Computed values

| Compound | Symmetry | Theory | Volume per atom [Å³ per atom] |
|---|---|---|---|
| ZnAlNO | Pmc21 | MACE-MPA-0 (machine-learned potential) | 11.3 |
| IrPt3 | Pm-3m | r2SCAN+rVV10 | 15.0 |